{"formula": "pristine Al(110) after an uptake of 4.4 Cl atoms nm⁻²", "case": "recoil ejection of AlCl from the surface, kick along the outward normal to the group fragment of 1 Al and 1 Cl as a whole with ligands that it shared with its neighbours, which has 7 Al-Al, 1 Al-Cl and 1 Cl-Al bonds to the surface and whose Al lies 2.12 Å below the highest atom, 0.90 nm² cell at 0 K, one trajectory after a recoil of 3.208 eV", "xc": "r2SCAN molecular dynamics", "magnetic moment within the fragment of 1 Al and 1 Cl's atomic spheres (at 17.05 fs) [μB]": 0.00, "magnetic moment within the fragment of 1 Al and 1 Cl's atomic spheres (at 40.2 fs) [μB]": 0.00, "magnetic moment within the fragment of 1 Al and 1 Cl's atomic spheres (at 64.8 fs) [μB]": 0.00, "magnetic moment within the fragment of 1 Al and 1 Cl's atomic spheres (at 89.43 fs) [μB]": 0.00, "magnetic moment within the fragment of 1 Al and 1 Cl's atomic spheres (at 116.7 fs) [μB]": 0.00, "magnetic moment within the fragment of 1 Al and 1 Cl's atomic spheres (at 147.87 fs) [μB]": 0.00}
{"formula": "chlorinated α-Al2O3(0001), with 5.1 terminal Cl and 5.1 bridging OH per nm²", "case": "recoil ejection of AlCl from the surface, kick along the outward normal to the group fragment of 1 Al and 1 Cl as a whole, which has 3 Al-O bonds to the surface and whose Al lies 2.09 Å below the highest atom, 1.37 nm² cell at 0 K, one trajectory after a recoil of 20.64 eV", "xc": "r2SCAN molecular dynamics", "magnetic moment within the fragment of 1 Al and 1 Cl's atomic spheres (at 65.26 fs) [μB]": 0.45}